crystal, theory, remark, formation energy (against CH4(g) and H2(g)) [eV]
CHCHCHCC adsorbed on Si-terminated hexagonal MoSi2(10-11), r²SCAN+rVV10//rev-vdW-DF2, the same calculation in rev-vdW-DF2 missed its lab check, 6.19